Simulation summary

TaNbW₂S₄Se₄ (No. 187), (0001)-plane biaxial strain: -0.8% by optB88-vdW (remark: doubtful: it includes the strain energy of another functional's geometry) => E(ε) − E(0) 9.319 meV atom⁻¹
GdLaPd₄ (No. 216), (001)-plane biaxial strain: +2% by DFT-PBEsol => largest atomic spin magnetic moment 6.764 Bohr magnetons, E(ε) − E(0) 5.461 meV atom⁻¹, half-trace of the in-plane stress tensor (compression negative) 2.252 GPa